Calculated properties

Within r2SCAN+rVV10, the etch step (*O)3SiF + HF(g) → (*O)2SiF2 + *OH (HF breaking the Si-O back bond; biaxially strained by -4%) on α-cristobalite SiO2 cut along the (101) plane and hydroxylated to 4.9 Q³ Si–OH groups per nm² (supercell cross-section 1.50 nm²) is found to have a Si-F distance at the transition state (a bond that the reaction forms) of 1.86 Å, a O-H distance at the transition state (a bond that the reaction forms) of 1.11 Å, a fluorine–hydrogen separation in the transition state for the bond that breaks of 1.28 Å, a silicon–oxygen separation in the transition state for the bond that breaks of 1.75 Å and a lower bound on the imaginary frequency of the transition state of 592 cm-1.

Within r2SCAN+rVV10, the etch step (*Ge)(*GeH)(*Si)Si(OH) + HF(g) + HF(g) → (*Ge)(*GeH)(*Si)SiF + HF(g) + H2O(g) (HF replacing OH, with a second HF as the proton's relay) on Si0.5Ge0.5(100), with OH on each dimer's Si and H on its Ge, on alternate sides of the row (at a site where one Si atom starts bonded to O at 1.66, Si at 2.37, Ge at 2.39, Ge at 2.46 Å, 1.22 nm² cell) (remark: one random arrangement of the alloy) is found to have a silicon-fluorine distance in the transition-state geometry, for the bond that forms of 2.15 Å, a fluorine-hydrogen distance in the transition-state geometry, for the bond that forms of 1.11 Å, an oxygen-hydrogen distance in the transition-state geometry, for the bond that forms of 1.05 Å, a F-H interatomic distance at the saddle point, shorter of two bonds the reaction breaks of 1.17 Å, a F-H distance at the transition state, a bond that the reaction breaks, longer of two of 1.41 Å and a silicon-oxygen distance in the transition-state geometry, for the bond that breaks of 1.84 Å.